| compound | space group | system | method | remark | result |
|---|---|---|---|---|---|
| W4CuAgGa2 | Pm, No. 6 | ε_biax = +1.5% in the (001) plane | SevenNet-0 (machine-learned potential) | doubtful: it relaxed to a cell whose proportions differ from the given one's by over 8% | mean atomic volume 16 Å³/atom |
| Cs2PbF2Br4 | C2/m | on the lattice of Cs2SnF2Br4 | HSE06 | - | calculated Eg (direct) 2.394 eV |